DFT results

2H-aluminum nitride, lithium–magnesium complex (LiAl–MgAl), charge 0, spin 3/2, about Cs symmetry, nucleus: Al with 4 N at 1.86 to 1.89 Å, 1.86 Å from the atom with the most spin, mean of 2 alike by hybrid DFT (HSE06) (remark: the isotropic part lacks core polarization) → isotropic ²⁷Al hyperfine coupling a -9.26 MHz, axial ²⁷Al hyperfine coupling b (A∥ = a + 2b) 0.35 MHz
alpha-Al2O3 in R-3c, Nb on Al's site, charge 0, spin 1, about C3 symmetry, nucleus: Al with 6 O at 1.84 to 1.97 Å, 2.86 Å from the atom with the most spin, mean of 3 alike by hybrid DFT (HSE06) (remark: the isotropic part lacks core polarization) → isotropic ²⁷Al hyperfine coupling a 1.55 MHz, axial ²⁷Al hyperfine coupling b (A∥ = a + 2b) 0.70 MHz
4H-SiC in P63mc, Al on Si's site next to B on Si's site, 4H polytype, charge -1, spin 1/2, on the hexagonal site of Si and the quasi-cubic site of Si, about Cs symmetry, nucleus: Al with 4 C at 1.97 to 2.02 Å, part of the defect, 3.13 Å from the atom with the most spin by PBEsol on HSE06 geometries (remark: the isotropic part lacks core polarization) → isotropic ²⁷Al hyperfine coupling a 2.56 MHz, axial ²⁷Al hyperfine coupling b (A∥ = a + 2b) 2.27 MHz
rutile SnO2 in P42/mnm, Al on Sn's site next to In on Sn's site, charge -1, spin 1/2, about Cs symmetry, nucleus: Al with 6 O at 1.86 to 2.06 Å, part of the defect, 2.06 Å from the atom with the most spin by DD-PBE0 on HSE06 geometries (remark: the isotropic part lacks core polarization) → isotropic ²⁷Al hyperfine coupling a -14.2 MHz, axial ²⁷Al hyperfine coupling b (A∥ = a + 2b) 1.00 MHz